First-principles data

dissociative electron attachment to gas-phase Ti(SH)3 forming SH⁻ and Ti(SH)2 by B2GP-PLYP-D3(BJ)//ωB97X-D3(BJ) (remark: not checked against measurements) → thermochemical threshold E_th(0 K) 1.26 eV
MoO2(NH2)Br2_ads → MoO2Br2_ads + NH2_ads on Mo2N(001) (β phase, Mo/N surface termination) by RPBE//rev-vdW-DF2 (remark: this method puts whole depositions too far uphill) → reaction energy relative to isolated adsorbed species, without coadsorbate interactions -0.43 eV
gaseous SnF2I, name: difluoroiodotin by ωB97M-V//ωB97X-D3(BJ) → weight of I-centered 5p orbitals in the relaxed anion's excess-electron orbital 40 %, weight of Sn-centered 5s orbitals in the relaxed anion's excess-electron orbital 27 %, weight of Sn-centered 5p orbitals in the relaxed anion's excess-electron orbital 20 %, weight of F-centered 2p orbitals in the relaxed anion's excess-electron orbital 11 %, root-mean-square radius of the excess electron's orbital at the optimized anion geometry 2.3 Å
Cl–Bi pair (neutral atoms, isolated), lowest electronic state found, relative to the separate atoms by scalar-relativistic MP2 (remark: not checked against measurements) → interatomic potential at 0.4 Å 3880.1 eV, interatomic potential at 0.45 Å 2767.7 eV, interatomic potential at 0.5 Å 2026.9 eV, interatomic potential at 0.6 Å 1165.1 eV, interatomic potential at 0.7 Å 696.4 eV, interatomic potential at 0.8 Å 426.1 eV
*CHCCHCCCHCHO + *O → *CHCCHCCCHCO + *OH on Ru(10-11) by harmonic transition-state theory on rev-vdW-DF2 (remark: this method missed its lab check on barriers; a lower path, on which other bonds change too, may exist; the barrier may be far too high, as the path may not begin at the reactant's lowest pose) → log10 k_fwd (s⁻¹ per site, unit coverages) at 200 °C -3.9, log10 k_fwd (s⁻¹ per site, unit coverages) at 300 °C -1.0, log10 k_fwd (s⁻¹ per site, unit coverages) at 400 °C 1.1, lg(k_rev/s⁻¹) at 300 °C, site-normalised, unit coverages -1.4
AbA-CaC-AbA polytype of 3-layer WSe2, sites lettered from the bottom, anions in capitals, doped by two symmetric gates, carriers at 300 K, atoms held fixed by LDA (remark: not checked against measurements) → carrier density in layer 1 from the bottom normalized to the total of 0.3×10¹³ holes/cm² 0.22, carrier density in layer 2 from the bottom normalized to the total of 0.3×10¹³ holes/cm² 0.56, carrier density in layer 3 from the bottom normalized to the total of 0.3×10¹³ holes/cm² 0.22, proportion of carriers residing in layer 1 from the bottom for a total sheet electron density of 0.3×10¹³ cm⁻² 0.23, proportion of carriers residing in layer 2 from the bottom for a total sheet electron density of 0.3×10¹³ cm⁻² 0.53, proportion of carriers residing in layer 3 from the bottom for a total sheet electron density of 0.3×10¹³ cm⁻² 0.23
the Si-terminated fluorite NiSi2(111) / about 10 Å of melt-quenched TiN / Si-terminated fluorite NiSi2(111) junction, the lowest in energy of 3 small samples, listed from the bottom up, close-packed rows parallel, the two leads twinned by LAK + Landauer transport (remark: the same calculation in r2SCAN missed its lab check on sharp joins of pure metals; a learned potential made the glass) → specific resistance (resistance × area) 9.97 fΩ m², average electron reflection coefficient 84.5 %, area-normalized Landauer conductance 0.08471 ×10¹⁵ S/m²
clean TiN(100) surface, reaction C3H9Si* + H2 → C3H10Si + H* at a full inhibitor layer of chlorotrimethylsilane (bound by SiMe3Cl → SiC3H9* + Cl*; 2.2 per nm²), 1.78 nm² cell, gas at 10 Pa by transition-state theory on optB88-vdW//r²SCAN+rVV10 (remark: r2SCAN+rVV10 missed its lab check on layers' densities and losses) → log10 of the backward rate constant (s⁻¹) at 250 °C 4.3, Arrhenius desorption energy E_des of the gaseous product, T = 250 °C 0.89 eV, log10(k_des/s⁻¹) of the gaseous product at 250 °C 8.6, log10 of the reaction probability per impingement at T = 250 °C -9.5
reaction of [TiO(OH)4]²⁻ with C6H8O7 in water to give [Ti(C6H5O7)(OH)3]²⁻ plus 2 H2O, ligand, in any protonation state: citrate by r²SCAN-D4/SMD//B3LYP-D4 with no outer waters (remark: not checked against measurements, and ωB97M-V/SMD's mean absolute error on binding constants is 8.1 log units) → common logarithm of the reaction equilibrium constant at 25 °C 31.9
amorphous In-Ga-Zn oxide (In:Ga:Zn = 5:1:6), O atom (bonded to 3 In; to 4 In without the defect; 2.70 Å from the defect) at an O vacancy (charge +2; the missing O was bonded to 4 In; nearest metals In at 1.8 Å, In at 2.2 Å, In at 2.2 Å, In at 2.8 Å and In at 3.6 Å) by r2SCAN (remark: such values missed their lab check; a learned potential made the glass; includes a lasting rearrangement of the glass) → nuclear quadrupole coupling constant C_Q of ¹⁷O 4.66 MHz, EFG tensor asymmetry 0.46
α-cristobalite SiO2(101) with 4.9 single silanols per nm², band of the O-H stretch of weakly hydrogen-bonded OH bonded to Si (the lower in wavenumber of 2 such; one mode per cell) at the reacting site before the step O-MoCl4* + H2O → O-MoCl3(OH)* + HCl (earlier: MoCl5 binds at O-H and loses Cl as HCl), 1.6 nm² cell by PBEsol → average length of the bonds undergoing the stretching vibration 0.985 Å
appearance of F⁺ from gaseous TiF4(NH3) under electron impact (co-products: TiF3(NH3) + 2 e⁻) by r²SCAN-D4//ωB97X-D3(BJ) (remark: not checked against measurements) → thermochemical threshold E_th(0 K) 23.45 eV
gaseous Pt(CO)3(PH3)⁺, doublet, cation of: tricarbonyl(phosphine)platinum by ωB97X-D3(BJ) → shortest Pt–C bond length (central atom to ligand) 1.989 Å, center-to-ligand d_max(Pt–C) 2.029 Å, distance between the platinum and phosphorus atoms 2.347 Å, narrowest C–Pt–C angle 95 °, θ_max(C–Pt–C) 152 °, min ∠C-Pt-P 93 °
Al at the symmetric Σ11 (113)[1-10] tilt GB in face-centered cubic Cu, substituting for Cu, 4.72 solute atoms per nm² by LAK + Landauer transport (remark: the same calculation in r2SCAN missed its lab check on pure metals' clean boundaries; may not be converged) → excess specific resistance relative to the clean boundary 0.11 fΩ m², specific resistance (resistance × area) 0.177 fΩ m², average electron reflection coefficient 16.7 %, area-normalized Landauer conductance 0.9427 ×10¹⁵ S/m²
the aqueous conversion of [TiO(SO4)(H2O)4] (distorted octahedral, singlet, ligand bound by 1 sulfuryl O) to [Ti(SO4)(OH)2(H2O)2] (octahedral, singlet, ligand bound by 2 sulfuryl O), balanced by liquid water; ligand, in any protonation state: sulfate by r²SCAN-D4/SMD//B3LYP-D4 with no outer waters (remark: not checked against measurements) → change in standard Gibbs free energy at 25 °C -10.5 kJ mol⁻¹
a-Al2O3 with 7.2 F/nm², ligand transfer F* + SiCl3(CH3) → Cl* + SiFCl2(CH3), which hands Cl to a top Al atom (originally bonded to 2 O and 2 F), 1.11 nm² cell by transition-state theory on RPBE//r²SCAN+rVV10 (remark: r2SCAN+rVV10 missed its lab check on barriers; one patch of a glass that a learned potential made; the barrier may be largely the molecule's release from another site; the surface is metastable, as it has a lower form) → log10 of the pseudo-first-order rate constant in s⁻¹ per free site, from the gas at 1 Torr and 150 °C -10.4, log10 of the pseudo-first-order rate constant in s⁻¹ per free site, from the gas at 1 Torr and 250 °C -8.4, log10 of the pseudo-first-order rate constant in s⁻¹ per free site, from the gas at 1 Torr and 350 °C -7.0
bilayer 3R-WS2 with stacking sequence AbA-BcB from bottom to top, under a vertical pressure of 0.5 GPa, sites lettered from the bottom, anions in capitals by rev-vdW-DF2 (remark: not checked against measurements; sensitive to the choice of valence shells) → interlayer spacing d (between the facing atomic planes) 2.989 Å
amorphous form of HfOF2, reaction HfBr* + F* + HBr(g) → HfBr2* + HF(g) at a top Hf atom (originally bonded to 6 F), 1.39 nm² cell by RPBE//r²SCAN+rVV10 (remark: not checked against measurements; one site of one small amorphous model) → reaction energy of the ligand's uptake 0.70 eV
wurtzite AlN co-doped with Zn (16.7% of cation sites) and Si (16.7% of cation sites), stress-free, one quasi-random Al32Zn8Si8N48 cell by PBEsol (remark: the same calculation in r2SCAN+rVV10 missed its lab check) → ion-clamped dielectric constant perpendicular to c 4.86, optical dielectric constant along the c-axis 5.09
the reaction HCN* → CH* + N* on Rh(111) precovered with 2.0 CN per nm², 1.01 nm² cell by harmonic transition-state theory on optB88-vdW//rev-vdW-DF2 (remark: the same calculation in rev-vdW-DF2 missed its lab check on clean surfaces' barriers) → log10(k_f/s⁻¹) at 200 °C 3.4, log10(k_f/s⁻¹) at 300 °C 5.1, log10(k_f/s⁻¹) at 400 °C 6.2, lg(k_rev/s⁻¹) at 300 °C, site-normalised, unit coverages -0.3
gaseous IrOF3⁺, doublet, cation of: trifluorooxoiridium by ωB97X-D3(BJ) → distance between the iridium and oxygen atoms 1.636 Å, shortest Ir–F bond length (central atom to ligand) 1.807 Å, center-to-ligand d_max(Ir–F) 1.826 Å, narrowest F–Ir–F angle 89 °, θ_max(F–Ir–F) 120 °, min ∠F-Ir-O 110 °
wurtzite-structure GaN with 50% of its cation sites occupied by Gd, stress-free, one quasi-random Ga24Gd24N48 cell, lowest unconstrained path found for polarization reversal in 48 formula units by HSE06 on r²SCAN+rVV10 geometries (remark: not checked against measurements) → polarization reversal barrier 38.7 meV per formula unit
O2 on clean Pd(111), coverage 0.95 per nm², intact by r²SCAN+rVV10 → slab deformation energy 0.14 eV, ΔE_def of the adsorbate 0.65 eV, E_int between the deformed adsorbate and surface -1.82 eV, nonlocal dispersion component of E_ads -0.20 eV, adsorption ΔZPE 0.05 eV, highest adsorbate harmonic frequency 887 1/cm
w-Al0.796B0.204N with a 180° domain wall on (10-10), the zigzag inversion boundary IDB*, one random arrangement of 216 sites by r²SCAN+rVV10 → lattice parameter a of a single domain 3.002 Å, monodomain lattice parameter c 4.809 Å
O–Pt pair (neutral atoms, isolated), lowest electronic state found, classical scattering by the repulsive part of the potential, by centre-of-mass energy by scalar-relativistic CCSD(T) (remark: not checked against measurements) → σ_m at 100 eV 2.86 Å², σ_m at 300 eV 1.79 Å², σ_m at 1000 eV 0.956 Å², σ_m at 3000 eV 0.466 Å²
He–Y pair (neutral atoms, isolated), lowest electronic state found, relative to the separate atoms by scalar-relativistic r²SCAN (remark: not checked against measurements) → interatomic potential at 2.2 Å 0.367 eV, interatomic potential at 2.4 Å 0.263 eV, interatomic potential at 2.6 Å 0.196 eV, interatomic potential at 2.8 Å 0.147 eV, interatomic potential at 3 Å 0.108 eV, interatomic potential at 3.25 Å 0.071 eV
Si–O bond cleavage by HF in the low-k organosilicate cluster model Si(CH3)2(OH)-OH in aqueous solution, 3 further explicit waters, etchant at 1 mol/L, associative path by DLPNO-CCSD(T)/CBS//B3LYP-D4 plus ωB97M-V/SMD solvation (remark: this method missed its lab check) → Gibbs energy change ΔG for forming the prereaction complex from the separated reactants at 25 °C 24.1 kJ mol⁻¹, ΔG(separated reactants → TS1) for Si-F formation with 3 H transfers at 25 °C 98.7 kJ mol⁻¹, Gibbs free energy of the intermediate (adduct) relative to the separated reactants at 25 °C 92.7 kJ mol⁻¹, free energy of the product complex with respect to the isolated reactants at 25 °C -5.5 kJ mol⁻¹
the transition state of the gas-phase ligand exchange Rh(CH2CHCH2)3 + SiH2Cl2 → Rh(CH2CHCH2)2Cl + SiH2ClCH2CHCH2, singlet path by ωB97X-D3(BJ) → imaginary frequency magnitude 94 1/cm, sum of Hirshfeld charges on the atoms of the first reactant 0.55 e
bare Si(100), with buckled dimers (p(2×2)), reaction SiMe3(NMe2) → SiMe3* + NMe2* (dissociative adsorption), 1.18 nm² cell by r²SCAN+rVV10 (remark: this method missed its lab check on barriers) → energy barrier measured from the adsorbed state 0.83 eV, ΔE‡ measured from the infinitely separated reactants -0.86 eV, barrier for the reverse reaction 1.66 eV
wurtzite Zn0.67Mg0.33O with Zr on 2.08% of the cation sites and compensating vacancies on 2.08% of the cation sites, stress-free, one quasi-random Zn30Mg16ZrO48 cell by r²SCAN+rVV10 (remark: not checked against measurements) → v_L along c at constant D 6.11 km/s
amorphous gallium zinc oxide (Ga:Zn = 1:5 in atomic ratio) with interstitial hydrogen, 150-atom sample no. 4, Fermi level at the conduction band minimum, against ½H2 by HSE06 (relaxed in HSE06) (remark: a learned potential made the glass; not checked against measurements) → E_f at the most stable site (q = +1) -0.66 eV, lowest formation energy over sites at charge -1, considering only hydride configurations at -1 0.10 eV
BePd2 (space group #139), averaged over orientations, single crystal with fully diffuse surfaces by PBEsol + a Boltzmann size-effect model (remark: not checked against measurements; its bulk resistivity comes from a calculation that missed its lab check) → 295 K resistivity of a square nanowire, 5 nm × 5 nm cross-section 21.0 uOhm cm, 295 K resistivity of a square nanowire, 10 nm × 10 nm cross-section 12.5 uOhm cm, 295 K resistivity of a square nanowire, 20 nm × 20 nm cross-section 8.14 uOhm cm, 295 K resistivity of a square nanowire, 50 nm × 50 nm cross-section 5.43 uOhm cm